1. (111) face of β-PbF2, top Pb atom (originally bonded to 7 F) carrying 1 H (the surface has 1 F fewer), 1.35 nm² supercell: r2SCAN+rVV10 Bader charge of the Pb atom 1.31 e, outward displacement of the Pb atom 0.22 Å, length of the Pb atom's shortest bond to the surface 2.26 Å, number of the Pb atom's remaining bonds to the surface 3
2. alpha-quartz GeO2 (space group P3121), Pb on Ge's site: r²SCAN Bader charge of the Pb atom (defect charge 0) 2.13 e, Bader charge of the Pb atom (defect charge -2) 1.43 e